Calculated properties

Crystal; System; Theory; Remark; Result
amorphous In-Ga-O with In:Ga = 1:1; "O atom (bonded to 1 In and 3 Ga; to 1 In and 2 Ga without the defect; 3.08 Å from the defect) at interstitial H (charge -1; as a hydroxyl; nearest metals Ga at 2.4 Å, In at 2.5 Å, In at 2.6 Å, Ga at 3.1 Å and In at 3.2 Å)"; DFT-r2SCAN; "not checked against measurements; a learned potential made the glass; metals trap two of the electrons, and in HSE06 such forms are almost never as stable as charge +1; includes a lasting rearrangement of the glass; without the cell's charged background, about 0.2 eV higher per unit of positive charge; with the core hole its sign may differ"; "O 1s binding energy shift without final-state effects, relative to the O average in the defect-free film -0.20 eV; initial-state O 1s core-level binding energy shift relative to the same atom in the defect-free structure -0.03 eV"
amorphous Ga-Zn-O with Ga:Zn = 1:1; "O atom (bonded to 2 Ga and 1 Zn; 2.65 Å from the defect) at an O vacancy holding one H (charge -1; as H on metal; the missing O was bonded to 2 Ga and 2 Zn; nearest metals Ga at 1.7 Å, Zn at 2.1 Å, Ga at 2.3 Å, Zn at 2.4 Å and Zn at 2.8 Å)"; DFT-r2SCAN; "not checked against measurements; a learned potential made the glass; it may ionize in a larger cell; metals trap two of the electrons; without the cell's charged background, about 0.2 eV higher per unit of positive charge; with the core hole its sign may differ"; "O 1s binding energy shift without final-state effects, relative to the O average in the defect-free film -0.12 eV; initial-state O 1s core-level binding energy shift relative to the same atom in the defect-free structure 0.09 eV"
a-In–Ga–Zn–O with cation ratio In:Ga:Zn = 2:3:1; O vacancy holding one H (charge +1); DFT-r2SCAN; "not checked against measurements; a learned potential made the glass; without the cell's charged background, about 0.2 eV higher per unit of positive charge; with the core hole its sign may differ; some sites include a lasting rearrangement of the glass"; "initial-state O 1s ⟨EB(with defect) − EB(without defect)⟩ over the same O atoms within 4 Å of the defect (average of 24 sites) 0.09 eV; initial-state chemical shift of the O 1s binding energy (average for neighbouring O atoms up to 4 Å from the defect, relative to their own defect-free values, lower end of the range over 24 sites) -0.11 eV; ΔBE(O 1s) (initial state, with defect minus without for the same atoms, mean over O at r ≤ 4 Å from the defect, max over 24 sites) 0.39 eV"
amorphous In-Ga-O with In:Ga = 1:5; "O atom (bonded to 1 In and 2 Ga; 3.03 Å from the defect) at an O vacancy (charge 0; the missing O was bonded to 1 In and 2 Ga; nearest metals In at 1.4 Å, Ga at 1.5 Å, Ga at 2.5 Å, In at 3.4 Å and Ga at 3.6 Å)"; DFT-r2SCAN; "not checked against measurements; a learned potential made the glass; with the core hole its sign may differ"; "O 1s binding energy shift without final-state effects, relative to the O average in the defect-free film 0.13 eV; initial-state O 1s core-level binding energy shift relative to the same atom in the defect-free structure -0.09 eV"
amorphous In-Zn-O with In:Zn = 1:1; "O atom (bonded to 2 In and 2 Zn; 3.74 Å from the defect) at an O vacancy with one H 2.3 Å away (charge -1; as H on metal; the missing O was bonded to 1 In and 3 Zn; the metals nearest to the vacant site are In at 1.5 Å, Zn at 1.7 Å, Zn at 1.9 Å, Zn at 2.4 Å and Zn at 3.4 Å)"; DFT-r2SCAN; "not checked against measurements; a learned potential made the glass; it may ionize in a larger cell; metals trap two of the electrons, and in HSE06 such forms are almost never as stable as charge +1; without the cell's charged background, about 0.2 eV higher per unit of positive charge; with the core hole its sign may differ"; "O 1s binding energy shift without final-state effects, relative to the O average in the defect-free film 0.06 eV; initial-state O 1s core-level binding energy shift relative to the same atom in the defect-free structure -0.03 eV"
amorphous InGaZnO4 quenched at 3 K/ps; "O atom (bonded to 2 In and 1 Zn; to 2 In, 1 Ga and 1 Zn without the defect; 2.95 Å from the defect) at an O vacancy with one H 2.1 Å away (charge -1; as H on metal; the missing O was bonded to 2 In, 1 Ga and 1 Zn; the metals nearest to the vacant site are In at 1.3 Å, In at 2.1 Å, Ga at 2.3 Å, Zn at 2.7 Å and Ga at 3.4 Å)"; DFT-r2SCAN; "not checked against measurements; a learned potential made the glass; metals trap two of the electrons, and in HSE06 such forms are almost never as stable as charge +1; without the cell's charged background, about 0.2 eV higher per unit of positive charge; with the core hole its sign may differ"; "O 1s binding energy shift without final-state effects, relative to the O average in the defect-free film -0.90 eV; initial-state O 1s core-level binding energy shift relative to the same atom in the defect-free structure -0.39 eV"
amorphous In-Ga-Zn oxide (In:Ga:Zn = 1:3:2); "O atom (bonded to 1 Ga and 2 Zn; 1.68 Å from the defect) at an O vacancy holding two H (charge +2; as one H on metal and a hydroxyl; the missing O was bonded to 2 Ga and 2 Zn; nearest metals Zn at 1.5 Å, Ga at 1.9 Å, Zn at 2.2 Å, Ga at 2.3 Å and Ga at 3.3 Å)"; DFT-r2SCAN; "not checked against measurements; a learned potential made the glass; without the cell's charged background, about 0.2 eV higher per unit of positive charge; with the core hole its sign may differ"; "O 1s binding energy shift without final-state effects, relative to the O average in the defect-free film 0.10 eV; initial-state O 1s core-level binding energy shift relative to the same atom in the defect-free structure -0.19 eV"
a-In–Ga–Zn–O with cation ratio In:Ga:Zn = 3:2:1; "O atom (bonded to 2 In, 1 Ga and 1 Zn; 2.96 Å from the defect) at interstitial H (charge -1; as H on metal; nearest metals Ga at 1.6 Å, Ga at 2.9 Å, In at 3.0 Å, Zn at 3.5 Å and Ga at 3.5 Å)"; DFT-r2SCAN; "not checked against measurements; a learned potential made the glass; usually not the lowest form at this charge; without the cell's charged background, about 0.2 eV higher per unit of positive charge; with the core hole its sign may differ"; "O 1s binding energy shift without final-state effects, relative to the O average in the defect-free film 0.28 eV; initial-state O 1s core-level binding energy shift relative to the same atom in the defect-free structure 0.15 eV"
a-In–Ga–Zn–O with cation ratio In:Ga:Zn = 10:1:1; "O atom (bonded to 2 In and 1 Zn; to 3 In and 1 Zn without the defect; 3.85 Å from the defect) at an O vacancy (charge 0; the missing O was bonded to 3 In; nearest metals In at 2.1 Å, In at 2.2 Å, In at 2.8 Å, In at 3.6 Å and In at 3.6 Å)"; DFT-r2SCAN; "not checked against measurements; a learned potential made the glass; it may ionize in a larger cell; includes a lasting rearrangement of the glass; with the core hole its sign may differ"; "O 1s binding energy shift without final-state effects, relative to the O average in the defect-free film -0.43 eV; initial-state O 1s core-level binding energy shift relative to the same atom in the defect-free structure -0.53 eV"
amorphous Ga-Zn-O with Ga:Zn = 1:2; "O atom (bonded to 4 Zn; 3.07 Å from the defect) at an O vacancy holding two H (charge 0; as two H on metals; the missing O was bonded to 4 Zn; nearest metals Zn at 1.6 Å, Zn at 1.8 Å, Zn at 2.3 Å, Zn at 2.6 Å and Zn at 3.4 Å)"; DFT-r2SCAN; "not checked against measurements; a learned potential made the glass; with the core hole its sign may differ"; "O 1s binding energy shift without final-state effects, relative to the O average in the defect-free film 0.50 eV; initial-state O 1s core-level binding energy shift relative to the same atom in the defect-free structure -0.31 eV"
amorphous In-Ga-Zn oxide (In:Ga:Zn = 5:1:3); "O atom (bonded to 2 In and 1 Zn; 3.02 Å from the defect) at interstitial H (charge +1; as a hydroxyl; nearest metals Zn at 2.3 Å, Zn at 2.4 Å, Zn at 2.6 Å, In at 2.8 Å and Zn at 3.0 Å)"; DFT-r2SCAN; "not checked against measurements; a learned potential made the glass; without the cell's charged background, about 0.2 eV higher per unit of positive charge; with the core hole its sign may differ"; "O 1s binding energy shift without final-state effects, relative to the O average in the defect-free film -0.43 eV; initial-state O 1s core-level binding energy shift relative to the same atom in the defect-free structure 0.05 eV"
a-In–Ga–Zn–O with cation ratio In:Ga:Zn = 1:4:1; "O atom (bonded to 2 In, 1 Ga and 1 Zn; 3.22 Å from the defect) at an O vacancy (charge +2; the missing O was bonded to 1 In, 2 Ga and 1 Zn; nearest metals In at 2.4 Å, Ga at 2.5 Å, Zn at 2.7 Å, Ga at 2.8 Å and Zn at 3.2 Å)"; DFT-r2SCAN; "not checked against measurements; a learned potential made the glass; includes a lasting rearrangement of the glass; without the cell's charged background, about 0.2 eV higher per unit of positive charge; with the core hole its sign may differ"; "O 1s binding energy shift without final-state effects, relative to the O average in the defect-free film -0.11 eV; initial-state O 1s core-level binding energy shift relative to the same atom in the defect-free structure 0.18 eV"